Calculated properties

We ran r2SCAN meta-GGA on substitutional Zr on the Hf site (14-fold site) in Au1 Fe2 Hf5 [I4/mcm] (1 in 20) and found that its DOS near EF (about ±0.4 eV) is 0.794 states/eV per atom. We ran r2SCAN meta-GGA on Bi1 In3 S2 Se1 Te3 [Imm2] and found that its DOS near EF (about ±0.4 eV) is 0.372 states/eV per atom. When Ir1 Ti1 Zn2 [F-43m] is calculated with DFT (PBEsol), the DOS near EF (about ±0.4 eV) is 0.654 states/eV per atom. We ran DFT (PBEsol) on HfRhSi [Pnma] and found that its DOS near EF (about ±0.4 eV) is 0.608 states/eV per atom. We ran DFT (PBEsol) on substitutional Sn on the Ta site in C7 Mo1 Nb4 Ta2 [R-3m] (25% Sn) and found that its DOS near EF (about ±0.4 eV) is 0.348 states/eV per atom. We ran r2SCAN meta-GGA on substitutional Nb on the Zr site in B4 V1 Zr1 [P6/mmm] (1 in 4) and found that its DOS near EF (about ±0.4 eV) is 0.353 states/eV per atom. We ran r2SCAN meta-GGA on the neutral B interstitial in Ga1 Mn2 Zn1 [P4/mmm] (32-atom cell) and found that its DOS near EF (about ±0.4 eV) is 0.522 states/eV per atom, its spin polarization ratio near the Fermi energy is -28.78 %, its total spin magnetic moment of the cell is 48.93 Bohr magnetons and its maximum atom-resolved spin moment is 3.406 Bohr magnetons. We ran M11-L on Hf2Cu3Ga [Fmmm] and found that its DOS near EF (about ±0.4 eV) is 0.620 states/eV per atom. When Mo1 Si1 Zr1 [Pnma] is calculated with OFR2, the DOS near EF (about ±0.4 eV) is 0.470 states/eV per atom. We ran AM05 on a neutral Ni monovacancy (5-fold site) in Ge3 Ni5 [P6₃/mcm] (32-atom cell) and found that its DOS near EF (about ±0.4 eV) is 0.439 states/eV per atom. When substitutional Se on the Te site (site 2 of 2) in mitrofanovite Pt₃Te₄ [R-3m] (1 in 16) is calculated with rVV10, the DOS near EF (about ±0.4 eV) is 0.373 states/eV per atom. When Ca2Pt2In3Sn [Cm] is calculated with vdW-DF3-opt2, the DOS near EF (about ±0.4 eV) is 0.378 states/eV per atom. We ran DFT (PBEsol) on a sheet of Se2 Sn1 Te4 W2 (remark: doubtful) and found that its DOS near EF (about ±0.4 eV) is 0.450 states/eV per atom. When Al5 Sr1 Zn2 [Immm] is calculated with r2SCAN meta-GGA (remark: doubtful), the DOS near EF (about ±0.4 eV) is 0.252 states/eV per atom. We ran DFT (PBEsol) on C4 Fe1 Mn3 [Pmm2] and found that its DOS near EF (about ±0.4 eV) is 0.750 states/eV per atom, its spin polarization ratio near the Fermi energy is -22.06 %, its Voigt–Reuss–Hill shear modulus is 78.36 GPa, its aggregate Young's modulus Y (VRH) is 214.9 GPa, its highest Γ-point phonon frequency of the simulation cell is 696.5 cm^-1 and its maximum atom-resolved spin moment is 1.004 Bohr magnetons. We ran HSE06 hybrid DFT on Dy1 Ga1 Pt1 [Pnma] and found that its DOS near EF (about ±0.4 eV) is 0.421 states/eV per atom, its spin polarization ratio near the Fermi energy is 7.02 % and its maximum atom-resolved spin moment is 5.049 Bohr magnetons.